PBE0 predicts that neodymium oxybromide [No. 67] (+0.75% uniaxial strain parallel to [100]) has a net spin moment of 0.00 μB/atom. PW91 predicts that MnW [No. 65] has a net spin moment of 0.61 μB/atom. GGA-PBE gives B2 MnNi a net spin moment of 2.21 μB/atom. r²SCAN predicts that CoTiF6 [P4/mmm] (P4/mmm order with 67% unlike pairs) has a net spin moment of 0.38 μB/atom.